DFT results

At the SevenNet-0 (machine-learned potential) level, Sc3N in R-3c, No. 167 shows an atomic volume of 18 Å³ per atom.